DFT results

| crystal | space group | case | functional | remark | result |
|---|---|---|---|---|---|
| alpha-quartz silica | P3_221, no. 154 | point defect Cr_{Si}, M_tot = 3 μ_B at q = -1, M_tot = 4 μ_B at q = -2, metastable state at q = -2 | HISS | such values missed their lab check | vertical optical transition energy for electron ionization at q = -2 2.71 eV; Eem for hole capture at q = -2 (vertical, if radiative) 6.26 eV |
| amorphous oxide of In and Ga in the atomic ratio 1:5 | - | O atom (bonded to 3 Ga; 3.76 Å from the defect) at interstitial H (charge -1; as a hydroxyl; nearest metals Ga at 2.4 Å, Ga at 2.7 Å, In at 2.7 Å, Ga at 2.9 Å and Ga at 3.6 Å) | HSE06 on r²SCAN geometries | such values missed their lab check; a learned potential made the glass; metals trap two of the electrons, and in HSE06 such forms are almost never as stable as charge +1; includes a lasting rearrangement of the glass | C_Q(¹⁷O) 5.38 MHz |
| Ru (0001), bare | - | dichlorodimethylsilane adsorbed, surface cell area 1.01 nm² | r²SCAN+rVV10 | - | molecular adsorption energy (negative if bound) -0.90 eV |
| H2O surface species on a NbSi2(10-12) slab with silicon termination | - | - | r²SCAN+rVV10//rev-vdW-DF2 | the same calculation in rev-vdW-DF2 missed its lab check on binding energies | adsorption Gibbs free energy ΔG_ads(T, p) at T = 200 °C and p = 10 Pa, harmonic approximation 0.51 eV; adsorption Gibbs free energy ΔG_ads(T, p) at T = 300 °C and p = 10 Pa, harmonic approximation 0.71 eV; adsorption Gibbs free energy ΔG_ads(T, p) at T = 400 °C and p = 10 Pa, harmonic approximation 0.92 eV |
| [Co(H2O)6]^3+ + H3SiO4^- <=> [Co(H3SiO4)(H2O)5]^2+ + H2O (aqueous) | - | ligand, in any protonation state: silicate | PBE0-D3(BJ)/SMD//B3LYP-D4 with 12 explicit outer waters | the same calculation in ωB97M-V/SMD missed its lab check; the method's mean absolute error on like measurements is 2.2 log units | log10 of the stability constant at 25 °C 6.0 |
| a Si dangling bond (backed by three O) near the interface of nitrided SiO2 on Si(110) | - | 6.1 Å into the amorphous SiO2 from interface 1 | HSE06 hybrid DFT | one site in one model; shallow levels aren't counted | stable charge state at the Si VBM 1 e; stable charge state at the Si CBM 0.00 e |
| amorphous InGaZnO4 quenched at 270 K/ps | - | Ga atom (bonded to 5 O; 2.44 Å from the defect) at interstitial H (charge +1; as a hydroxyl; nearest metals Ga at 2.4 Å, Zn at 2.5 Å, Zn at 2.6 Å, In at 2.9 Å and Zn at 2.9 Å) | HSE06 on r²SCAN geometries | such values missed their lab check; a learned potential made the glass; includes a lasting rearrangement of the glass | ⁷¹Ga QCC (C_Q) 23.0 MHz |
| (11-20) surface of α-AlF3 | - | ligand transfer F* + HCl → Cl* + HF, which hands Cl to a top Al atom (originally bonded to 5 F), 1.39 nm² supercell | ωB97M-V//r²SCAN+rVV10 | r2SCAN+rVV10 missed its lab check on barriers; a lower path may exist | activation energy from the adsorbed state 0.52 eV; apparent activation barrier relative to the separated reactants -0.22 eV; backward barrier from the adsorbed product state 0.74 eV; largest cumulative energy rise from any state to a later one on the reaction and desorption pathway 1.19 eV |